Within DFT-r2SCAN, ReFeNi2 (Pmmn) is found to have a cell volume per atom of 12.1 Å³ per atom. Within DFT-r2SCAN, Ca2Gd2O5 (Cmcm, #63) is found to have a largest atomic magnetic moment of 6.83 μB, a magnetization of 0.00 T and a ferromagnetic stabilization energy relative to the lowest competing magnetic order of -2 meV per magnetic atom.